DFT results

We ran r2SCAN+D3(BJ) on scandium sesquisulfide (Sc₂S₃) (space group R3̄) (external pressure of 2 GPa) and found that its cell volume per atom is 20.8 Å³/atom.
We ran LDA on InAl₅As₃Sb₃ (space group P3m1) (ε_biax = -1% in the (112̄0) plane) and found that its E_strained − E_unstrained is 2.089 meV/atom and its average in-plane stress (tensile positive) is -1.289 GPa.